DFT results

Formula; Space group; System; Theory; Result
Y2Pt4InGa; P-3m1; -; PET-OMat-S (machine-learned potential); B0 120 GPa
TaB3; R-3m; -; PET-OMat-S (machine-learned potential); B0 267 GPa
CdCl2; -; free-standing 2D crystal; LDA; average in-plane Young's modulus of the sheet 27.97 N/m
MnFe5In4; P4/mmm; -; r2SCAN; calculated band gap 0.00 eV